DFT results

Q: What does r2SCAN give for a neutral Nb interstitial in HfNbInC (P-3m1) (32-atom cell)?
A: The largest displacement magnitude among host-lattice atoms is 1.841 Å.